Y₃RuSn₃Ge₂ [P6̄2m, hexagonal], +1.5% [11̄00] uniaxial strain by PET-OMat-S (machine-learned potential) => energy relative to the unstrained cell 0.483 meV/atom, uniaxial stress, positive in tension 0.412 GPa
33R-SiC, (101̄0)-plane biaxial strain: +2.4% by Vashishta (force field) => energy relative to the unstrained cell 15.69 meV/atom, mean in-plane stress, positive in tension 9.651 GPa
NiIr5 [Cmmm], -1% biaxial strain in the (001) plane by PET-OMAD-S (machine-learned potential) => energy relative to the unstrained cell 4.709 meV/atom, mean in-plane stress, positive in tension -5.559 GPa
Ca₃RhCu [P2₁/m, monoclinic], (100)-plane biaxial strain: -1.6% by MACE-MPA-0 (machine-learned potential) => energy relative to the unstrained cell 2.316 meV/atom, mean in-plane stress, positive in tension -0.943 GPa
hexagonal close-packed Al, -0.8% [0001] uniaxial strain by OFR2 (remark: doubtful: the k-mesh, or the interpolation on it, may be too coarse) => energy relative to the unstrained cell 0.671 meV/atom, uniaxial stress, positive in tension -1.640 GPa
Fe₄AlSi₃ [P4/mmm, tetragonal], (100)-plane biaxial strain: -2.4% by LAK => energy relative to the unstrained cell 23.57 meV/atom, mean in-plane stress, positive in tension -15.12 GPa
ordered MnAl₁.₅Ga₁.₅ [C222, orthorhombic], (001)-plane biaxial strain: +1.2% by HSE06 (remark: doubtful) => energy relative to the unstrained cell 1.966 meV/atom, mean in-plane stress, positive in tension 1.535 GPa
Ca4Mg4Si3Ge [I4mm], +1.5% biaxial strain in the (001) plane, other dimensions held by SOGGA11 => energy relative to the unstrained cell 2.841 meV/atom, mean in-plane stress, positive in tension 1.312 GPa
TiTaFeCo [F4̄3m, cubic], -3% (001) biaxial strain, out-of-plane dimension fixed by EAM (force field) => energy relative to the unstrained cell 27.99 meV/atom, mean in-plane stress, positive in tension -11.58 GPa
Al4CO4 [Cmc21], +0.5% uniaxial strain along [001] by r2SCAN => energy relative to the unstrained cell 0.137 meV/atom, uniaxial stress, positive in tension 0.837 GPa
Mg₂CdGeS₄ [Cm, monoclinic], +3% (001) biaxial strain, out-of-plane dimension fixed by rev-vdW-DF2 => energy relative to the unstrained cell 16.06 meV/atom, mean in-plane stress, positive in tension 4.261 GPa
MgSiO₃ post-perovskite [Cmcm, orthorhombic], +2.4% [100] uniaxial strain by PBEsol => energy relative to the unstrained cell 7.720 meV/atom, uniaxial stress, positive in tension 12.76 GPa
Mn₁₃Fe₃ [Amm2, orthorhombic], (100)-plane biaxial strain: -2.4% by SevenNet-0 (machine-learned potential) => energy relative to the unstrained cell 5.701 meV/atom, mean in-plane stress, positive in tension -3.734 GPa
A15 Nb₃Ir, (111)-plane biaxial strain: -2.4% by MACE-MPA-0 (machine-learned potential) => energy relative to the unstrained cell 18.67 meV/atom, mean in-plane stress, positive in tension -7.099 GPa
CsKCu2C4 [P4/mmm], +0.5% biaxial strain in the (001) plane by PBEsol => energy relative to the unstrained cell 0.083 meV/atom, mean in-plane stress, positive in tension 0.202 GPa
Ta3W2Mo3 [Immm], +2.4% uniaxial strain along [010], other dimensions held by EAM (force field) => energy relative to the unstrained cell 10.97 meV/atom, uniaxial stress, positive in tension 8.716 GPa